PET-OMat-S (machine-learned potential) run on MoSi2-type Au2Al in I4/mmm, -0.8% axial strain in the [110] direction (remark: without LO-TO splitting) finished: highest zone-center phonon frequency = 195 cm-1
DFT (PBEsol) run on hexagonal Nb2MoAlC2 in P63mc (remark: without LO-TO splitting) finished: highest zone-center phonon frequency = 690 cm-1
PET-OMat-S (machine-learned potential) run on rhombohedral LiOsF6 in R-3 (remark: without LO-TO splitting) finished: highest zone-center phonon frequency = 657 cm-1
DFT (PBEsol) run on rhombohedral NiCrF6 in R-3, in the NiMoF6 lattice (remark: without LO-TO splitting) finished: highest zone-center phonon frequency = 535 cm-1